{"compound": "Eu", "space_group": "P63/mmc", "method": "r2SCAN", "net moment [μB/atom]": 8.1}
{"compound": "Cs2CuH4", "space_group": "I4/mmm", "method": "PBEsol", "net moment [μB/atom]": 0.1}
{"compound": "Cs2NpBr6", "space_group": "Fm-3m", "method": "HSE06", "remark": "not the ground state", "net moment [μB/atom]": 0.3}
{"compound": "SrV10O15", "space_group": "Cmce", "method": "r2SCAN", "net moment [μB/atom]": 0.5}
{"compound": "weberite-type Gd3NbO7", "space_group": "C2221", "system": "+3% shear strain between [010] and [100]", "method": "PBEsol", "net moment [μB/atom]": 1.9}
{"compound": "PrMgPO", "space_group": "R-3m", "method": "r2SCAN", "net moment [μB/atom]": 0.5}
{"compound": "Mn2GeSe4", "space_group": "I-42m", "system": "-2.4% uniaxial strain along [001]", "method": "LDA", "net moment [μB/atom]": 0.0}
{"compound": "Cr2O3", "space_group": "Immm", "system": "spins parallel", "method": "PBEsol+U", "net moment [μB/atom]": 1.2}